α-Al<sub>2</sub>O<sub>3</sub>(0001) (hydroxylated, bridging OH: 15.3 nm⁻²), band of the antisymmetric C-H stretch of CH3 bonded to Si (4 modes per cell) at the reacting site after the step O-H* + SiMe2(NMe2)2 → O-SiMe2(NMe2)* + HNMe2, 1.4 nm² cell by r2SCAN+rVV10 (remark: such values missed their lab check in r2SCAN+rVV10; the product may have lower forms) => ω<sub>harm</sub> (lowest mode of the band) 3075 cm-1, harmonic wavenumber of the highest mode in the band 3111 cm-1
the reaction Al(CH3)Br* → Al(CH3)* + Br* on Al-terminated Al3Ta(110) by rev-vdW-DF2 (remark: this method missed its lab check; the saddle has no imaginary mode on a rigid slab; the top lies below the separated reactants or products) => E<sub>a</sub> from the adsorbed reactant 0.38 eV
gas-phase dissociative ionization e⁻ + ZnCl2(NMe3) → ZnCl2⁺ + NMe3 + 2 e⁻ by PBE0-D3(BJ)//ωB97X-D3(BJ) (remark: not checked against measurements) => thermochemical threshold E<sub>th</sub>(0 K) 12.49 eV
free-standing (101)-oriented anatase TiO<sub>2</sub> film (I41/amd, 6 cation layers thick), bare by HSE06 on r2SCAN+rVV10 geometries (remark: not checked against measurements) => surface energy per unit area (mean of both faces) 0.60 J m⁻², absolute electrostatic potential energy difference between the vacuum regions on either side of the slab 0.02 eV
amorphous Si<sub>36</sub>N<sub>22</sub>C<sub>28</sub>H<sub>54</sub> (SiCN:H, [H] = 39 at.%), reaction Si-C + NH3 → Si-NH2 + H-C of one molecule with one Si-C bond, at one 1.89 Å bond picked for a low product, with the attacked Si bonded to 1 H, 1 N and 2 C, and the leaving C to 1 H and 3 Si at angles of 90°, 110° and 146° to the bond by rev-vdW-DF2 on r2SCAN+rVV10 geometries (remark: barely checked against measurements; the glass is a bond-switching model; probably about 0.2 eV too low, to judge by coupled cluster on molecules) => E(TS) − E(free molecule) − E(empty glass) 1.48 eV, E<sub>a</sub> (from the molecule's lowest state next to the bond) 1.93 eV
P-doped Janus 2H-MoSSe monolayer, P on the S sublattice, free-standing by HSE (remark: not checked against measurements) => formation energy when neutral (from black P and α-S) 1.93 eV
reaction between adsorbed Si<sub>2</sub>H<sub>6</sub> and one fluorine adatom yielding surface-bound SiH<sub>3</sub>SiH<sub>2</sub> and HF on the Si-terminated (011) face of PtSi (axes chosen so that b < a < c) by RPBE//rev-vdW-DF2 (remark: only an estimate, as no saddle converged) => E<sub>TS</sub> − E<sub>IS</sub>, with the reactants adsorbed separately as the initial state 1.29 eV
perovskite SrTiO3 with 1 Ba for Sr in 4 formula units, (001) film at -3% biaxial strain, space group Cmm2, pseudocubic axes a ≤ b, single domain at 0 K and fixed strain by GGA-PBEsol (remark: the same calculation in r2SCAN+rVV10 missed its lab check; for one orientation of the dopants; the cell is polar, so this may be a frozen ferroelectric's response; omits the quantum motion that keeps real SrTiO3 non-polar) => mean static relative permittivity 67.0, out-of-plane static dielectric constant 35.9, static relative permittivity along the a axis 72.8, static dielectric constant along b 92.4, c-axis static dielectric constant 35.9